formula & system & functional & remark & standard Gibbs energy change at 25 °C [kJ/mol] \\
\hline
aqueous conversion of [Co(C6H5O7)(OH)(H2O)2]²⁻ (distorted octahedral, quartet, ligand bound by 1 alcohol OH and 2 carboxyl O, protonated at coordinated alcohol O) to [Co(C6H5O7)(OH)(H2O)]²⁻ (trigonal bipyramidal, quartet, ligand bound by 1 alcohol OH and 2 carboxyl O, protonated at coordinated alcohol O) & balanced by liquid water; ligand, in any protonation state: citrate & LC-ωPBE-D3(BJ)/SMD//B3LYP-D4 with no outer waters & not checked against measurements & -14.4 \\
aqueous conversion of [Cu(C3H4N2)(H2O)2]⁺ (distorted T-shaped, singlet, ligand bound by 1 ring N, protonated at ring N) to [Cu(C3H4N2)(H2O)3]⁺ (tetrahedral, singlet, ligand bound by 1 ring N, protonated at ring N) & balanced by liquid water; ligand, in any protonation state: imidazole & PBE0-D3(BJ)/SMD//B3LYP-D4 with no outer waters & not checked against measurements & 10.9 \\
aqueous conversion of [La(SO4)(H2O)7]⁺ (capped square antiprismatic, singlet, ligand bound by 2 sulfuryl O) to [La(SO4)(H2O)8]⁺ (capped square antiprismatic, singlet, ligand bound by 1 sulfuryl O) & balanced by liquid water; ligand, in any protonation state: sulfate & ωB97M-V/SMD//B3LYP-D4 with 12 explicit outer waters and a learned potential's vibrations & not checked against measurements; unsure by about 10 kJ/mol & 10.0 \\
aqueous conversion of [TiO(C3H2O4)(H2O)3] (octahedral, singlet, ligand bound by 2 carboxyl O) to [Ti(C3H2O4)(OH)2(H2O)2] (octahedral, singlet, ligand bound by 2 carboxyl O) & balanced by liquid water; ligand, in any protonation state: malonate & ωB97M-V/SMD//B3LYP-D4 with 12 explicit outer waters and a learned potential's vibrations & not checked against measurements; unsure by about 10 kJ/mol & 1.0 \\